DFT results

* W2Mo (space group P-3m1), +0.75% biaxial strain in the (0001) plane: EAM (force field) energy relative to the unstrained cell 2.882 meV/atom, mean in-plane stress, positive in tension 3.852 GPa
* CuGa2Al3O8 (space group Cm), +3.38% shear strain between [001] and [010]: GGA-PBE energy relative to the unstrained cell 2.547 meV/atom, shear stress 2.170 GPa
* CLYC (CLYC), -2.4% uniaxial strain along [001], other dimensions held: DFT-LDA energy relative to the unstrained cell 2.825 meV/atom, uniaxial stress, positive in tension -1.449 GPa
* CdZn5O6 (space group Cm), +2.4% biaxial strain in the (100) plane: revPBE energy relative to the unstrained cell 9.167 meV/atom, mean in-plane stress, positive in tension 4.690 GPa
* Sn2GeSiO8 (space group Cmmm), +3% biaxial strain in the (001) plane: GGA-PBE energy relative to the unstrained cell 17.91 meV/atom, mean in-plane stress, positive in tension 8.328 GPa
* InGa2Sb3 (space group I-4m2), -1.2% biaxial strain in the (100) plane: PET-OMAD-S+D3(BJ) (machine-learned potential) energy relative to the unstrained cell 2.607 meV/atom, mean in-plane stress, positive in tension -1.174 GPa
* Ga3AlP2As2 (space group Amm2), -1.2% uniaxial strain along [010]: GGA-PBE energy relative to the unstrained cell 1.302 meV/atom, uniaxial stress, positive in tension -1.440 GPa
* Rb4HCl3 (space group P4/mmm), -1.5% biaxial strain in the (100) plane, other dimensions held: GGA-PBE energy relative to the unstrained cell 2.813 meV/atom, mean in-plane stress, positive in tension -0.537 GPa
* SnSi3 (space group Fmm2), +1.5% biaxial strain in the (010) plane: GGA-PBE energy relative to the unstrained cell 4.356 meV/atom, mean in-plane stress, positive in tension 1.806 GPa
* 15R-ZnS (space group R3m), -2.4% uniaxial strain along [11-20]: PET-OMat-S (machine-learned potential) energy relative to the unstrained cell 3.407 meV/atom, uniaxial stress, positive in tension -2.284 GPa
* ordered Hf0.5Zr0.5N (space group C2/m), +1.6% biaxial strain in the (010) plane: MACE-MPA-0 (machine-learned potential) energy relative to the unstrained cell 8.246 meV/atom, mean in-plane stress, positive in tension 6.761 GPa
* WTiCN (space group P-3m1), -1.5% biaxial strain in the (0001) plane: r²SCAN (remark: doubtful: it includes the strain energy of another functional's geometry) energy relative to the unstrained cell 17.61 meV/atom